Calculated properties

Task: estimate the r2SCAN result for K4Li2TiGe4O13 (P4nc).
Answer: potassium 3p occupation number per atom 6.0, centre of gravity of the occupied K 3p states with respect to the top of the valence band -11.33 eV, titanium 3d occupation number per atom 2.0, centre of gravity of the occupied Ti 3d states with respect to the top of the valence band -2.13 eV, germanium 4s occupation number per atom 0.5 and centre of gravity of the occupied Ge 4s states with respect to the top of the valence band -6.87 eV

Q: What does r2SCAN give for YScIn2 (Pmmm)?
A: The E_f is -0.6 eV/atom.